[r²SCAN] LaPd4Pt2 (space group I4/mmm): cell volume per atom = 18 Å³ per atom